Mg2HfTa6O11 [#164] was studied in r²SCAN, where its shear modulus G equals 102 GPa and its E-modulus equals 263 GPa.
Within r²SCAN, K5LiSc6Cl12F12 [#4] is found to have a shear modulus G of 17 GPa and an E-modulus of 40 GPa.
Within r²SCAN, Li2SiO3 [#36] is found to have a shear modulus G of 55 GPa and an E-modulus of 135 GPa.
Sr2AgO2At [#166] was studied in r²SCAN, where its shear modulus G equals 19 GPa and its E-modulus equals 49 GPa.